Calculated properties

Ga3Pd4Sr2Zn (P-4m2, no. 115) by r2SCAN → unscreened free-carrier plasma energy ħω_p 4.93 eV, lowest principal unscreened plasma frequency 3.87 eV, lowest plasmon energy 11.55 eV, −ε′/ε″ (633 nm) 1.1, total solar absorptance of an opaque surface 29 %, visible light transmission (VLT) through a 10 nm film 40 %
Ag2AlBaZn (Imm2, no. 44) by r2SCAN → unscreened free-carrier plasma energy ħω_p 4.83 eV, lowest principal unscreened plasma frequency 3.59 eV, lowest plasmon energy 9.11 eV, −ε′/ε″ (633 nm) 0.91, total solar absorptance of an opaque surface 32 %, visible light transmission (VLT) through a 10 nm film 32 %
Ag4CaMg6 (P-6m2, no. 187) by r2SCAN → unscreened free-carrier plasma energy ħω_p 5.57 eV, lowest principal unscreened plasma frequency 4.78 eV, lowest plasmon energy 8.78 eV, −ε′/ε″ (633 nm) 2.6, total solar absorptance of an opaque surface 16 %, visible light transmission (VLT) through a 10 nm film 40 %
Ni8Pd (I4/mmm, no. 139) by r2SCAN → unscreened free-carrier plasma energy ħω_p 6.90 eV, lowest principal unscreened plasma frequency 6.85 eV, −ε′/ε″ (633 nm) 0.85, total solar absorptance of an opaque surface 25 %, visible light transmission (VLT) through a 10 nm film 21 %, width of the photon-energy range with hyperbolic dispersion 0.00 eV
Ir3Mg2V (Cmmm, no. 65) by r2SCAN → unscreened free-carrier plasma energy ħω_p 1.93 eV, lowest principal unscreened plasma frequency 1.30 eV, lowest plasmon energy 19.00 eV, total solar absorptance of an opaque surface 41 %, visible light transmission (VLT) through a 10 nm film 13 %, width of the photon-energy range with hyperbolic dispersion 0.00 eV
Ba2Sr3InAl5 (P-6m2) by r2SCAN → unscreened free-carrier plasma energy ħω_p 2.26 eV, lowest plasmon energy 10.41 eV, total solar absorptance of an opaque surface 45 %, visible light transmission (VLT) through a 10 nm film 30 %, width of the photon-energy range with hyperbolic dispersion 0.00 eV, ⟨ε_2^inter⟩ (800–2500 nm) 32
GaMg3Pt12 (P4/mmm, no. 123) by r2SCAN → unscreened free-carrier plasma energy ħω_p 5.00 eV, lowest principal unscreened plasma frequency 4.24 eV, lowest plasmon energy 20.37 eV, total solar absorptance of an opaque surface 33 %, visible light transmission (VLT) through a 10 nm film 14 %, width of the photon-energy range with hyperbolic dispersion 0.00 eV
HfTiNb (C2/m) by r2SCAN → unscreened free-carrier plasma energy ħω_p 3.50 eV, lowest principal unscreened plasma frequency 3.17 eV, lowest plasmon energy 13.24 eV, total solar absorptance of an opaque surface 38 %, visible light transmission (VLT) through a 10 nm film 21 %, width of the photon-energy range with hyperbolic dispersion 0.00 eV
As4Ca2Pt3Rh (P-4m2, no. 115) by r2SCAN → unscreened free-carrier plasma energy ħω_p 3.65 eV, lowest principal unscreened plasma frequency 2.89 eV, lowest plasmon energy 17.72 eV, −ε′/ε″ (633 nm) 0.55, total solar absorptance of an opaque surface 44 %, visible light transmission (VLT) through a 10 nm film 39 %
LaYAsTe (R3m) by r2SCAN+rVV10 → unscreened free-carrier plasma energy ħω_p 3.82 eV, lowest principal unscreened plasma frequency 3.23 eV, lowest plasmon energy 1.46 eV, extent of the optically clear region above the plasmon energy 0.00 eV, total solar absorptance of an opaque surface 63 %, visible light transmission (VLT) through a 10 nm film 61 %
Nb7Ru (I4/mmm) by r2SCAN → unscreened free-carrier plasma energy ħω_p 6.55 eV, lowest principal unscreened plasma frequency 5.51 eV, lowest plasmon energy 10.80 eV, −ε′/ε″ (633 nm) 0.21, total solar absorptance of an opaque surface 31 %, visible light transmission (VLT) through a 10 nm film 15 %
GaGe2Sc2 (P4/mbm, no. 127) by r2SCAN → unscreened free-carrier plasma energy ħω_p 3.79 eV, lowest principal unscreened plasma frequency 3.59 eV, lowest plasmon energy 15.87 eV, total solar absorptance of an opaque surface 43 %, visible light transmission (VLT) through a 10 nm film 17 %, width of the photon-energy range with hyperbolic dispersion 0.00 eV
Cr2IrMnO8 (Cmmm, no. 65) by r2SCAN+U → unscreened free-carrier plasma energy ħω_p 1.49 eV, lowest principal unscreened plasma frequency 0.92 eV, lowest plasmon energy 11.40 eV, total solar absorptance of an opaque surface 69 %, visible light transmission (VLT) through a 10 nm film 55 %, width of the photon-energy range with hyperbolic dispersion 0.00 eV
GeTaW (P-62m, no. 189) by r2SCAN → unscreened free-carrier plasma energy ħω_p 2.52 eV, lowest principal unscreened plasma frequency 2.02 eV, lowest plasmon energy 22.05 eV, total solar absorptance of an opaque surface 45 %, visible light transmission (VLT) through a 10 nm film 13 %, width of the photon-energy range with hyperbolic dispersion 0.00 eV
CaCoPt2Si2 (Cmmm, no. 65) by r2SCAN → unscreened free-carrier plasma energy ħω_p 5.88 eV, lowest principal unscreened plasma frequency 3.63 eV, lowest plasmon energy 18.73 eV, −ε′/ε″ (633 nm) 0.29, total solar absorptance of an opaque surface 41 %, visible light transmission (VLT) through a 10 nm film 36 %
Au4CaLaMg2 (R-3m, no. 166) by r2SCAN → unscreened free-carrier plasma energy ħω_p 4.74 eV, lowest principal unscreened plasma frequency 3.67 eV, lowest plasmon energy 10.34 eV, −ε′/ε″ (633 nm) 0.76, total solar absorptance of an opaque surface 33 %, visible light transmission (VLT) through a 10 nm film 39 %
Ag4Au4Ba3 (Immm, no. 71) by r2SCAN → unscreened free-carrier plasma energy ħω_p 3.54 eV, lowest principal unscreened plasma frequency 2.73 eV, lowest plasmon energy 7.25 eV, −ε′/ε″ (633 nm) 0.63, total solar absorptance of an opaque surface 43 %, visible light transmission (VLT) through a 10 nm film 45 %
Ag6Au6Ba (Immm, no. 71) by r2SCAN → unscreened free-carrier plasma energy ħω_p 5.15 eV, lowest principal unscreened plasma frequency 4.90 eV, −ε′/ε″ (633 nm) 1.3, total solar absorptance of an opaque surface 28 %, visible light transmission (VLT) through a 10 nm film 42 %, width of the photon-energy range with hyperbolic dispersion 0.00 eV
NbReSi (Ima2, no. 46) by r2SCAN → unscreened free-carrier plasma energy ħω_p 1.76 eV, lowest principal unscreened plasma frequency 1.56 eV, lowest plasmon energy 22.83 eV, total solar absorptance of an opaque surface 45 %, visible light transmission (VLT) through a 10 nm film 13 %, width of the photon-energy range with hyperbolic dispersion 0.00 eV
CoNiScSn (F-43m, no. 216) by r2SCAN → unscreened free-carrier plasma energy ħω_p 3.29 eV, lowest plasmon energy 14.62 eV, total solar absorptance of an opaque surface 52 %, visible light transmission (VLT) through a 10 nm film 24 %, ⟨ε_2^inter⟩ (800–2500 nm) 10
Hf3Zn3N (Fd-3m) by r2SCAN → unscreened free-carrier plasma energy ħω_p 2.02 eV, lowest plasmon energy 16.26 eV, total solar absorptance of an opaque surface 47 %, visible light transmission (VLT) through a 10 nm film 27 %, ⟨ε_2^inter⟩ (800–2500 nm) 37
Ca2Sc2Bi2As (I4/mmm) by r2SCAN+rVV10 → unscreened free-carrier plasma energy ħω_p 2.29 eV, lowest principal unscreened plasma frequency 0.91 eV, lowest plasmon energy 13.30 eV, total solar absorptance of an opaque surface 60 %, visible light transmission (VLT) through a 10 nm film 36 %, width of the photon-energy range with hyperbolic dispersion 0.18 eV
InLa2Pd4Sn (P-3m1, no. 164) by r2SCAN → unscreened free-carrier plasma energy ħω_p 4.39 eV, lowest principal unscreened plasma frequency 2.61 eV, lowest plasmon energy 11.51 eV, −ε′/ε″ (633 nm) 0.55, total solar absorptance of an opaque surface 41 %, visible light transmission (VLT) through a 10 nm film 52 %
AlCHfTi2 (P4/mmm, no. 123) by r2SCAN → unscreened free-carrier plasma energy ħω_p 3.35 eV, lowest principal unscreened plasma frequency 3.21 eV, lowest plasmon energy 10.21 eV, total solar absorptance of an opaque surface 51 %, visible light transmission (VLT) through a 10 nm film 20 %, width of the photon-energy range with hyperbolic dispersion 0.00 eV
NaCl-type SbSn by r2SCAN+rVV10 → unscreened free-carrier plasma energy ħω_p 8.78 eV, lowest plasmon energy 4.96 eV, onset of interband transitions 0.61 eV, extent of the optically clear region above the plasmon energy 0.00 eV, −ε′/ε″ (633 nm) 1.3, total solar absorptance of an opaque surface 16 %
Bi4La5Te (Immm, no. 71) by r2SCAN+rVV10 → unscreened free-carrier plasma energy ħω_p 2.68 eV, lowest principal unscreened plasma frequency 2.60 eV, lowest plasmon energy 0.75 eV, extent of the optically clear region above the plasmon energy 0.29 eV, total solar absorptance of an opaque surface 64 %, visible light transmission (VLT) through a 10 nm film 37 %
CuGa4Ir3Sr2 (P-4m2, no. 115) by r2SCAN → unscreened free-carrier plasma energy ħω_p 4.00 eV, lowest principal unscreened plasma frequency 3.14 eV, lowest plasmon energy 13.24 eV, −ε′/ε″ (633 nm) 0.30, total solar absorptance of an opaque surface 37 %, visible light transmission (VLT) through a 10 nm film 27 %
BaPdSi (P213, no. 198) by r2SCAN → unscreened free-carrier plasma energy ħω_p 2.24 eV, lowest plasmon energy 11.02 eV, total solar absorptance of an opaque surface 50 %, visible light transmission (VLT) through a 10 nm film 24 %, ⟨ε_2^inter⟩ (800–2500 nm) 24
Al4MgPt (Cmcm, no. 63) by r2SCAN → unscreened free-carrier plasma energy ħω_p 5.94 eV, lowest principal unscreened plasma frequency 4.43 eV, lowest plasmon energy 16.29 eV, −ε′/ε″ (633 nm) 0.34, total solar absorptance of an opaque surface 29 %, visible light transmission (VLT) through a 10 nm film 15 %
Cu4PdSc5 (P4/mmm, no. 123) by r2SCAN → unscreened free-carrier plasma energy ħω_p 5.06 eV, lowest principal unscreened plasma frequency 4.16 eV, lowest plasmon energy 12.71 eV, −ε′/ε″ (633 nm) 0.53, total solar absorptance of an opaque surface 39 %, visible light transmission (VLT) through a 10 nm film 55 %
Ca2Zn2Sn (Immm) by r2SCAN → unscreened free-carrier plasma energy ħω_p 4.29 eV, lowest principal unscreened plasma frequency 3.36 eV, lowest plasmon energy 11.60 eV, −ε′/ε″ (633 nm) 0.56, total solar absorptance of an opaque surface 41 %, visible light transmission (VLT) through a 10 nm film 28 %
AlCaZn6 (P4/mmm, no. 123) by r2SCAN → unscreened free-carrier plasma energy ħω_p 6.96 eV, lowest principal unscreened plasma frequency 5.87 eV, lowest plasmon energy 12.00 eV, −ε′/ε″ (633 nm) 0.98, total solar absorptance of an opaque surface 23 %, visible light transmission (VLT) through a 10 nm film 27 %